First-principles data

## Si-alloyed polar Pca2₁ ZrO₂ with Si on 6.25% of cation sites, (001) film with ε_xx = ε_yy = -3% in the film plane, one Zr₃₀Si₂O₆₄ SQS supercell, all polar units switched together via the tetragonal phase
HSE06 on r2SCAN+rVV10 geometries results
remark: the tetragonal structure is distorted
calculated band gap E_g (at the transition state): 5.35 eV

## amorphous SiO₂ surface bearing 4.1 OH groups per nm², bis(cyclopentadienyl)dimethylhafnium adsorbed, 1.45 nm² surface unit cell, gas-phase pressure of 10 Pa
transition-state theory on HSE06-D3(BJ)//r2SCAN+rVV10 results
remark: not checked against measurements; one patch of a glass that a learned potential made; the slab has a lower form
log10 of the equilibrium fractional coverage by the intact molecule at 250 °C, ignoring reactions: -2.2

## amorphous InGaZnO₄, O atom (bonded to 2 Ga and 1 Zn; 2.81 Å from the defect) at interstitial H (charge -1; as H on metal; nearest metals Zn at 1.6 Å, Ga at 1.7 Å, Zn at 3.0 Å, Zn at 3.2 Å and Ga at 3.3 Å)
DFT (r2SCAN) results
remark: such values missed their lab check; a learned potential made the glass; usually not the lowest form at this charge
¹⁷O quadrupolar coupling constant C_Q: 5.23 MHz
asymmetry parameter of the nuclear quadrupole interaction: 0.59

## α-Al₂O₃ (0001) (hydroxylated, bridging OH: 15.3 nm⁻²), O atom (in a molecule with no bond to the surface; bonded to C; accepting 2 H bonds from O) of intact adsorbed acetic acid, adsorption density 0.73 nm⁻²
PBEsol ΔSCF on r2SCAN+rVV10 geometries results
remark: not checked against measurements
O 1s binding energy minus that of O bonded to C in gaseous AcOH: -1.57 eV

## bare Ir(111), reaction MoOCl4 → MoOCl3* + Cl* (dissociative adsorption), 1.02 nm² cell
r2SCAN+rVV10 results
remark: not checked against measurements
reaction energy with the separated reactants as the zero of energy, to the product: -3.83 eV

## Al₃Sc (scandium trialuminide) (#221), fluorine in an interstitial position, alternative low-energy site, F coordinated by 2 Al, 1.48 Å from the nearest ideal Al position
RPBE on rescaled r2SCAN geometries results
remark: not checked against measurements
energy relative to the most stable r2SCAN site (F with 3 Al and 1 Sc neighbors) excluding zero-point energy: 0.12 eV

## the third transition state in the aqueous oxidation of the Si-Si bond of SiHF2-SiH3 (a cluster model of silicon) by HO2⁻, 3 further explicit waters, etchant at 1 mol/L, multistep oxidation; at this point: Si-O forms and Si-O breaks
ωB97M-V/SMD//B3LYP-D4 results
remark: the vibrations don't confirm a saddle
Wiberg bond order (WBO) of the silicon–silicon bond to the leaving group: 0.93
intrinsic atomic orbital partial charge on the central silicon atom: 1.28 e
leaving-silicon IAO charge: 0.45 e
Wiberg bond order (WBO) of the forming silicon–oxygen bond: 0.07

## gaseous AlBr3(NHMe2), name: tribromo(dimethylamine)aluminium
ωB97X-D3(BJ) results
Hirshfeld charge of the aluminum atom: 0.33 e
net charge on each Br atom from Hirshfeld population analysis: -0.23 e
Hirshfeld charge on the dimethylamine ligand: 0.34 e

## RhH(PF₃) on Si-terminated RhSi(011) in the MnP structure, indexed with b < a < c
rev-vdW-DF2 results
shortest Rh–Si bond length between adsorbate and surface: 2.25 Å
shortest adsorbate-surface Rh-Rh bond length: 2.73 Å
d(Rh–P) in the adsorbate: 2.16 Å
d(F–P) in the adsorbate: 1.58 Å
d(Rh–H) in the adsorbate: 1.60 Å

## free-standing HfO₂ slab (parent phase: polar orthorhombic Pca21, orientation: (101), cation layers: 8), polar c axis, 1 O replaced with F (2 F per O) on each face of a 36 Å² surface cell
r2SCAN on r2SCAN+rVV10 geometries results
remark: not checked against measurements; includes the effect of the field from its faces' net charge; it may have no barrier to the lower form; only metastable
slab excess energy over the bulk crystal and isolated HF and H₂O at 0 K, divided by the combined area of both faces: 0.611 J/m^2
energy with respect to the bulk monoclinic (P21/c) phase and isolated HF and H₂O molecules at 0 K: 235.2 meV per cation
substitution energy per O replaced with 2 F, relative to the clean slab, with HF as reactant and H₂O as by-product (negative if exothermic): -3.379 eV

## gas-phase DEA reaction WOBr + e⁻ → WO⁻ + Br
PBE0-D3(BJ)//ωB97X-D3(BJ) results
remark: not checked against measurements
thermochemical reaction threshold ΔE(0 K): 3.04 eV

## ZrO2 (P42/nmc), Sb on Zr's site
hybrid DFT (HSE06) results
remark: this method missed its lab check
highest thermodynamically stable charge state: 1 e
lowest thermodynamically stable charge state: -1 e

## wurtzite GaN with substitutional Mg on 18.8% of cations, charge-compensated by N vacancies on 6.25% of the N sublattice, fully relaxed, single Ga₃₉Mg₉N₄₅ SQS
r2SCAN+rVV10 results
remark: not checked against measurements
square of the thickness-mode electromechanical coupling factor k_t: 3.1 %

## rutile titanium dioxide (#136), iron incorporated on the titanium sublattice, charge +2, spin 2, about Cs symmetry, nucleus: Ti with 6 O at 1.86 to 2.08 Å, 2.98 Å from the atom with the most spin
hybrid DFT (HSE06) results
remark: not checked against measurements
nuclear quadrupole coupling constant C_Q of ⁴⁷Ti: 17.4 MHz
nuclear quadrupole coupling asymmetry η: 0.71

## W self-diffusion along the Σ19 (116)[1-10] symmetric tilt grain boundary in bcc W
DFT (PBEsol) results
remark: the same calculation in r2SCAN missed its lab check
vacancy formation energy E_v^f (W): 1.23 eV
formation energy of the W self-interstitial atom (SIA): 0.36 eV

## amorphous Si₄₆N₃₂C₂₆H₂₈ (SiCN:H, [H] = 21 at.%), reaction Si-N + H2O → Si-OH + H-N of one molecule with one Si-N bond, one representative scissile bond of 1.81 Å making angles of 113° and 121° at N, first shells: 3 N and 1 C around the attacked Si, 3 Si around the leaving N
r2SCAN on r2SCAN+rVV10 geometries results
remark: barely checked against measurements; the glass is a bond-switching model; other bonds change too; this glass's gap and easiest reactions may be those of defects; probably about 0.2 eV too low, to judge by coupled cluster on molecules; the highest of 2 saddles
reaction barrier measured from the free molecule and the empty glass: 1.76 eV
ΔE‡ relative to the molecule's lowest minimum beside the bond: 1.94 eV

## amorphous In-Ga-Zn oxide (In:Ga:Zn = 1:1:2), Ga atom (bonded to 4 O; 2.80 Å from the defect) at interstitial H (charge -1; as a hydroxyl; nearest metals Zn at 2.3 Å, Zn at 2.3 Å, Ga at 2.5 Å, Ga at 2.8 Å and In at 3.0 Å)
DFT (r2SCAN) results
remark: not checked against measurements; a learned potential made the glass; metals trap two of the electrons, and in HSE06 such forms are almost never as stable as charge +1; without the cell's charged background, about 0.2 eV higher per unit of positive charge; with the core hole its sign may differ
initial-state Ga 1s core-level binding energy shift relative to the Ga average in the defect-free film: -0.01 eV
initial-state ΔBE(Ga 1s) vs. the same atom without the defect: 0.06 eV

## single gas-phase pair of neutral Be and Ar atoms, head-on approach along the lowest potential curve found, at the stated c.m. energy
scalar-relativistic ωB97M-V results
remark: not checked against measurements
classical turning point at 1 eV: 2.120 Å
classical turning point at 3 eV: 1.629 Å
classical turning point at 10 eV: 1.263 Å
classical turning point at 30 eV: 0.995 Å
classical turning point at 100 eV: 0.696 Å
classical turning point at 300 eV: 0.4519 Å

## Ru (P63/mmc), Co on Ru's site at the coherent twin boundary on (10-12)
PBEsol on r2SCAN geometries results
remark: not checked against measurements; this method finds another magnetic state
ΔE_seg (smaller-volume site in the fault plane, negative = segregation favored): -0.503 eV

## Sn substituting for Ru at the Σ3 (112)[1-10] symmetric tilt grain boundary in CsCl-type RuAl, 4.59 solute atoms per nm²
r2SCAN + Landauer transport results
remark: this method missed its lab check on pure metals' clean boundaries; the solute changed the boundary's structure; may not be converged
added area-specific resistance vs. the undoped boundary: 1.18 fΩ m²
resistance-area product: 1.83 fΩ m²
R̄: 71.4 %
Landauer conductance per unit cross-sectional area: 0.3902 ×10¹⁵ S/m²

## diamond cubic Si (Fd-3m), B on Si's site next to interstitial Mn, charge +1, C3v symmetry, local vibrational mode: the only one
RPBE at r2SCAN's lattice results
vibrational wavenumber in the harmonic approximation using a cell with 64 sites and a single k point: 654 cm⁻¹

## wurtzite-structure AlN with an overall cation-site Sc fraction of 50% and the dopants filling adjacent cation layers along c in turn, Al₂₄Sc₂₄N₄₈ cell at its equilibrium lattice parameters
DFT-LDA results
remark: the same calculation in r2SCAN+rVV10 missed its lab check
square of the thickness-mode electromechanical coupling factor k_t: 15.4 %

## gas-phase DEA reaction GeH₃(NiPr₂) + e⁻ → GeH₂(NiPr₂)⁻ + H
PBE0-D3(BJ)//ωB97X-D3(BJ) results
remark: not checked against measurements
thermochemical reaction threshold ΔE(0 K): 1.77 eV

## TiSi₂ (titanium disilicide) (#70), tungsten diffusion via vacancies, substitutional on the Ti site, paired with a Ti vacancy, a < b < c setting, chemical potentials limited by the elemental phases or spontaneous vacancy formation, competing compounds neglected
optB86b-vdW on r2SCAN geometries results
remark: the same calculation in r2SCAN missed its lab check; diffusion in real samples may be far faster
activation energy of diffusion with equilibrium vacancies, Ti-rich: 9.13 eV
activation energy of diffusion with equilibrium vacancies, Si-rich: 7.48 eV